DFT results

r²SCAN gives the (100) surface of Sr2PdIrO6 in C2/m (ending in Sr over O, from the bulk band edges) (remark: The ionisation energy lies outside the usual range, so it may be wrong) an ionization energy of 1.6 eV.
r²SCAN gives the (10-1) surface of CsLa(SO4)2 in P21/c (ending in half a plane of O over half a plane of O, half a plane of O, S, half a plane of O, CsLaO, S, O, O, O, O, O, O, S, CsLaO and 2 O, from the bulk band edges) an ionization energy of 7.7 eV.
r²SCAN gives the NaErSe2 (0001) surface in R-3m, #166 (terminated by a half-occupied layer of Na, with Se beneath, from the bulk band edges) (remark: 4f levels left out) an ionization energy of 3.2 eV.
r²SCAN+rVV10 predicts that the (0001) surface plane of antarcticite (CaCl2·6H2O) (terminated by 3 H, with 3 O beneath, from the bulk band edges) has an ionization energy of 7.7 eV.
HSE06 predicts that the (100) surface of CaLa2Se4 in I-42d (ending in half a plane of Ca over 2 Se, from the bulk band edges) has an ionization energy of 4.9 eV.
HSE06 predicts that the Na5MnO4 (110) surface in Pmn2_1, #31 (Na-terminated, with Na and O beneath, from the bulk band edges) has an ionization energy of 2.4 eV.
HSE06 gives the SbS2 (110) surface in C2/m, #12 (Sb-terminated, with SbS beneath, from the bulk band edges) an ionization energy of 5.2 eV.
HSE06 predicts that the Ce2N2Se (0001) surface in P-3m1, #164 (terminated by a half-occupied layer of Se, with Ce beneath, from the bulk band edges) has an ionization energy of 6.8 eV.